| compound | system | method | remark | result |
|---|---|---|---|---|
| V_O–N complex near the Al₂O₃/Al₀.₂₅Ga₀.₇₅N(0001) interface | 1.1 Å from the N-face Al₀.₂₅Ga₀.₇₅N (000-1) interface (interface 2) into the amorphous Al₂O₃ | HSE06 | one site in one model; this method missed its lab check | isotropic N-14 hyperfine coupling constant of the atom with the largest spin density, charge state 0 26.6 MHz |
| V_S + N near the interface of amorphous Al₂O₃ on single-layer MoS₂ | z = 1.5 Å into the MoS₂ monolayer, with z = 0 at interface 1 | HSE06+D3(BJ) | one site in one model; this method missed its lab check | isotropic N-14 hyperfine coupling constant of the atom with the largest spin density, charge state 0 35.6 MHz |
| N on O's site with added H near the interface of amorphous SiO2 on β-Ga2O3(-201) | 3.1 Å into the β-Ga2O3 from interface 1 | HSE06 | one site in one model; the passivant doesn't stay bonded at the defect; this method missed its lab check | isotropic N-14 hyperfine coupling constant of the atom with the largest spin density, charge state +1 32.0 MHz |
| N-decorated O vacancy near the interface of amorphous SiO₂ on amorphous InGaZnO₄ | a-InGaZnO₄ side of interface 2, d = 3.1 Å | HSE06 | one site in one model; the defect moves or rebonds away from this site; its depth differs with its charge; this method missed its lab check | isotropic N-14 hyperfine coupling constant of the atom with the largest spin density, charge state +4 46.9 MHz |
| N on O's site near the interface of amorphous Al2O3 on amorphous In3GaZn2O8 | 6.9 Å into the amorphous In3GaZn2O8 from interface 1, at a site bonded to 1 Ga + 1 In + 2 Zn | HSE06 | one site in one model; this method missed its lab check | isotropic N-14 hyperfine coupling constant of the atom with the largest spin density, charge state 0 23.9 MHz |
| V_O plus 2 N replacing 2 neighboring O, near the a-ZrO₂/a-Al₂O₃ heterointerface | a-Al₂O₃ side of interface 1, d = 0.1 Å | HSE06 | one site in one model; involves a charge at which two N have bonded as N2 or its anion; this method missed its lab check | isotropic N-14 hyperfine coupling constant of the atom with the largest spin density, charge state +3 22.8 MHz |